DFT results

According to r2SCAN+rVV10 with HSE06 band edges, F-43m AlAs(110) deposited on P63mc GaN(11-20) has a valence offset (film less substrate) of 1.11 eV and a conduction offset (film less substrate) of -0.11 eV.
According to r2SCAN+rVV10 with HSE06 band edges, I-42d ZnSnP2(110) deposited on P-4m2 Ga2AsP(100) [zincblende (110)] (remark: not checked against measurements) has a valence offset (film less substrate) of -0.18 eV and a conduction offset (film less substrate) of -0.22 eV.
According to r2SCAN+rVV10 with HSE06 band edges, P3121 GeO2(10-10) on Fd-3m ZnCr2O4(111) has a valence offset (film less substrate) of -3.28 eV and a conduction offset (film less substrate) of -2.10 eV.
At the r2SCAN+rVV10 with HSE06 band edges level, I-4 ZnAl2Se4(100) on Pm-3m CsPbF3(100) shows a valence offset (film less substrate) of -3.13 eV.